DFT results

ordered In$_{0.6}$Ga$_{0.4}$Sb in F222, #22, germanium dopant on an antimony site (Ge$_{\mathrm{Sb}}$) (site 3 of 3), 1 in 15 by PET-OMAD-S+D3(BJ) (machine-learned potential) => energy of substitution 0.58 eV
CsCl-type PdIn, aluminum dopant on an indium site (Al$_{\mathrm{In}}$), 1 in 16 by r2SCAN => energy of substitution -0.44 eV
LaPt$_4$Ni in P$\bar{3}$1m, #162, gallium dopant on a platinum site (Ga$_{\mathrm{Pt}}$) (6-fold site), 1 in 24 by PET-MAD-S 1.6 (machine-learned potential) => energy of substitution -0.42 eV
ordered Mg$_{0.4}$Cd$_{0.4}$Hg$_{0.2}$Te in Cm, #8, phosphorus dopant on a tellurium site (P$_{\mathrm{Te}}$) (next to 2 Hg and 2 Mg), 1 in 15 by PET-OMat-S (machine-learned potential) => energy of substitution 1.03 eV
Ta$_2$Nb$_4$As$_3$P$_3$ in P1, #1, zirconium dopant on a niobium site (Zr$_{\mathrm{Nb}}$) (site 3 of 4), 1 in 16 by MS0 (remark: doubtful: it includes the strain energy of another functional's geometry) => energy of substitution -0.46 eV
ordered Ga$_{0.75}$Al$_{0.25}$P in C222$_1$, #20, indium dopant on an aluminum site (In$_{\mathrm{Al}}$), 1 in 8 by PBEsol => energy of substitution 0.87 eV
tetragonal silicon(IV) sulfide in I$\bar{4}$2d, #122, bismuth dopant on a silicon site (Bi$_{\mathrm{Si}}$), 1 in 16 by r2SCAN+D4 => energy of substitution 2.86 eV
β-distrontium silicate, sulfur dopant on an oxygen site (S$_{\mathrm{O}}$) (site 3 of 4), 1 in 16 by SevenNet-l3i5 (machine-learned potential) => energy of substitution 3.45 eV
LiLaPtSn in F$\bar{4}$3m, #216, silver dopant on a platinum site (Ag$_{\mathrm{Pt}}$), 1 in 8 by PBEsol => energy of substitution 1.67 eV
D88 pentatitanium trisilicide, platinum dopant on a titanium site (Pt$_{\mathrm{Ti}}$) (15-fold site), 1 in 20 by HSE06 (remark: doubtful: it includes the strain energy of another functional's geometry) => energy of substitution 0.38 eV
ordered In$_{0.6}$Ga$_{0.4}$P$_{0.2}$Sb$_{0.8}$ in R3m, #160, tellurium dopant on an antimony site (Te$_{\mathrm{Sb}}$) (site 2 of 4), 1 in 16 by PET-OMAD-S (machine-learned potential) => energy of substitution -0.22 eV
cubic zirconium pyrovanadate in Pa$\bar{3}$, #205, palladium dopant on a zirconium site (Pd$_{\mathrm{Zr}}$), 1 in 4 by PBEsol => energy of substitution 10.45 eV
A15 Nb$_3$Pt, yttrium dopant on a platinum site (Y$_{\mathrm{Pt}}$), 1 in 8 by PBEsol => energy of substitution 3.57 eV
ordered Sn$_{0.5}$Ge$_{0.5}$Te in Cm, #8, antimony dopant on a tin site (Sb$_{\mathrm{Sn}}$) (site 3 of 4), 1 in 12 by SG4 (remark: doubtful: it includes the strain energy of another functional's geometry) => energy of substitution 0.87 eV
InGaNAs in Pmc2$_1$, #26, carbon dopant on a nitrogen site (C$_{\mathrm{N}}$), 1 in 8 by r2SCAN => energy of substitution 2.28 eV
Sc$_4$As$_3$Te in Cmmm, #65, lutetium dopant on a scandium site (Lu$_{\mathrm{Sc}}$) (next to 5 As and 1 Te), 1 in 16 by MACE-MPA-0 (machine-learned potential) => energy of substitution -0.18 eV
strontium dialuminate in C2/c, #15, silver dopant on a strontium site (Ag$_{\mathrm{Sr}}$), 1 in 4 by PBEsol => energy of substitution 7.84 eV
Ca5Ag2Cd in Fmmm, Mg substituting for Ag, 1 in 8 by optB88-vdW (remark: doubtful: it includes the strain energy of another functional's geometry) => energy of substitution 0.99 eV
ordered W$_{0.25}$Mo$_{0.75}$Se$_{1.75}$Te$_{0.25}$ in P3m1, #156, indium dopant on a tungsten site (In$_{\mathrm{W}}$), 1 in 4 by LDA (remark: doubtful: it includes the strain energy of another functional's geometry) => energy of substitution 3.99 eV
D03 triiron aluminide, nickel dopant on an aluminum site (Ni$_{\mathrm{Al}}$), 1 in 8 by PBEsol => energy of substitution 1.13 eV
NbWIr3Co3 in Amm2, Rh substituting for Ir (site 1 of 2), 1 in 12 by MACE-MPA-0 (machine-learned potential) => energy of substitution 0.18 eV
Ti$_2$TaSi$_6$ in C222, #21, niobium dopant on a tantalum site (Nb$_{\mathrm{Ta}}$), 1 in 4 by N12 => energy of substitution -0.22 eV
IrRh$_5$Al$_6$ in C2/m, #12, germanium dopant on an aluminum site (Ge$_{\mathrm{Al}}$) (next to 2 Ir and 6 Rh), 1 in 18 by LDA (remark: doubtful: it includes the strain energy of another functional's geometry) => energy of substitution 1.95 eV
Co$_2$NiAg in I4/mmm, #139, iridium dopant on a cobalt site (Ir$_{\mathrm{Co}}$), 1 in 18 by r2SCAN => energy of substitution -0.05 eV